Calculated properties

CoSn-type NiIn, (101̄0) surface, ISPIN = 1 | r2SCAN | work function 4.20 eV
Y8C3O2 (space group C2/m), (110) surface | r2SCAN+rVV10 | work function 3.18 eV
orthorhombic Sr₃Ir (space group Pnma), (0 1 0) surface | vdW-DF-cx | work function 2.62 eV
tetragonal ErZnAsSe (space group P4/nmm), (1 0 2) surface | r2SCAN | work function 4.63 eV
orthorhombic Tb₆Ni₂Ga (space group Immm), (1 0 1) surface, ISPIN = 1 | r2SCAN | work function 3.52 eV
tetragonal Ba₃V₂O₇ (space group I4/mmm), (0 0 1) surface | r2SCAN+rVV10 | work function 1.28 eV
CsPt4Ge4 (space group I4/m), (110) surface | r2SCAN | work function 2.44 eV
Hf3TiN (space group C2/m), (11-1) surface | r2SCAN | work function 4.29 eV